Simulation summary

MgHg$_4$Te$_5$ (P3m1) by r²SCAN+rVV10 → density 7.05 g/cm3, formation energy ΔE$_{cp}$ relative to the most competing phases 11 meV per atom, cohesive energy E$_c$ 2.05 eV atom⁻¹
Sr(PF$_6$)$_2$ (P$\bar{4}$m2) by HSE06 → computed direct band gap 10.23 eV
Ca2RuO4 (Pbca) by r²SCAN → net magnetization 0.00 Bohr magnetons per atom
calcium-ferrite-type CaGa$_2$O$_4$(101), atoms: as cut by band alignment in G0W0 (on r²SCAN's bands) → quasiparticle ionisation energy (IE) from G_0W_0 9.70 eV, G0W0 electron affinity 3.91 eV
LaAu$_3$Zn$_2$ (Cmcm) by r²SCAN → compression modulus 85 GPa
YCu2Ga2 (P4/nmm) by r²SCAN → shear modulus μ 41 GPa, Young's modulus E 109 GPa
Heusler Ni$_2$HfAl (Fm$\bar{3}$m) by PBEsol → net magnetization 0.00 Bohr magnetons per atom
K$_2$MnP$_2$(010) (Ibam) by RPBE (remark: on (010), next to K, Mn and P) → dissociation barrier of adsorbed N$_2$ (RPBE) 2.49 eV, RPBE activation energy for N$_2$ dissociation from the gas phase 2.43 eV, DFT-RPBE transition state energy for dissociative chemisorption of N$_2$ 2.427 eV
RhBe$_8$Sn$_3$Si$_4$As$_{16}$ (I$\bar{4}$) by r²SCAN → average volume per atom 20.2 Å^3/atom
La$_3$ZrO (Pm$\bar{3}$m) by r²SCAN+rVV10 → shear modulus μ 30 GPa, Young's modulus E 79 GPa
BiTe$_7$S$_{16}$ (R$\bar{3}$m) by HSE06+D3 → net magnetization 0.00 Bohr magnetons per atom
Hf$_3$Al$_3$C (Fd$\bar{3}$m) by r²SCAN → enthalpy of formation -0.59 eV atom⁻¹